Calculated properties

## Cd4SSe2Te (space group R3m, rhombohedral)
r2SCAN+SOC results
calculated E_gap: 0.0 eV

## RbNaBr2 (space group R-3m, rhombohedral)
LDA results
formation energy: -1.9 eV atom⁻¹

## Er3InN (space group Pm-3m, cubic)
PBEsol results
remark: doubtful
formation energy: -1.1 eV atom⁻¹

## LaTi2PdIr (space group I4mm, tetragonal)
LDA results
volume: 19 Å^3/atom

## MoNi4 (space group I4/m, tetragonal), (001)-plane biaxial strain: +3%
PBEsol results
DOS within ~0.2 eV of E_F: 0.982 states/eV per atom
strain energy: 15.09 meV atom⁻¹
mean in-plane stress (negative in compression): 6.917 GPa

## La3Tl3S3TeSe2 (space group Cm, monoclinic), +5.4% [100]/[010] shear strain
MACE-MPA-0 (machine-learned potential) results
strain energy: 6.213 meV atom⁻¹
shear stress component: 1.137 GPa

## Sr4SeTe3 (space group Cmmm, orthorhombic)
PBEsol results
volume: 34 Å^3/atom

## Sc3AlO (space group P63/mmc)
LDA results
volume: 16 Å^3/atom

## MgCdCu2O4 (space group R3m, rhombohedral)
r2SCAN results
volume: 13 Å^3/atom

## SrMgO2 (space group P4/mmm)
r2SCAN results
formation energy: -2.6 eV atom⁻¹

## LiMgZn3Al (space group R3m)
rVV10 results
remark: doubtful
DOS within ~0.4 eV of E_F: 0.256 states/eV per atom

## ZnAlPTe (space group R3m, rhombohedral)
PBEsol results
C13: 36.49 GPa
C33: 127.5 GPa
C44: 28.36 GPa
ν_VRH: 0.284
longitudinal wave velocity of the polycrystalline aggregate: 5.042 km/s
aggregate shear-wave velocity V_S: 2.770 km/s

## MoPt2-type CrNi2
r2SCAN+rVV10 results
volume: 10 Å^3/atom

## Pd5SiP (space group P4/mmm)
rMS-RPBEl results
remark: doubtful: it includes the strain energy of another functional's geometry
formation energy: -0.5 eV atom⁻¹

## RbBTiO4 (space group F-43m, cubic)
HSE06+BSE results
binding energy of the first direct exciton: 1.726 eV
energy of the lowest optically active exciton: 4.377 eV
n(589 nm) with excitonic effects: 1.848

## BaBi2O4 (space group C2/m, monoclinic), at 1.5 gigapascals
HSE06+D3(BJ) results
remark: without LO-TO splitting
highest-frequency Γ mode without LO–TO splitting: 687 1/cm